Computed values

compound, space group, system, theory, result
Ti2PSe2, #164, (0001)-oriented surface, DFT (r2SCAN), surface energy 0.05 J/m²
Ca3WO6, P21/c, -, a fit to the RPA's screening (on r2SCAN's bands), inverse range of the screening 1.41 Å⁻¹
Ni3Mg10O16, #12, -, r2SCAN+U, magnetic moment 0.00 μB per atom
Al3GaCs6As2Se6, #4, -, r2SCAN+rVV10, volume 34.1 Å³ per atom
base-centered orthorhombic (BCO) NiTi, -, (010)-oriented surface, the study of adsorption in the RPA (on RPBE's orbitals and structures), "energy of CO on one atom less that at its best other site, in the RPA 0.53 eV"
NaLuSc2In2Se6, Cmcm, -, hybrid DFT (HSE06), calculated least direct gap 1.42 eV; calculated band gap with spin-orbit coupling 1.12 eV
HgXe35, P-6m2, (10-10) surface, r2SCAN+rVV10, surface energy 0.08 J/m²
Be2AsBr, #122, -, r2SCAN+rVV10, bulk modulus 53 GPa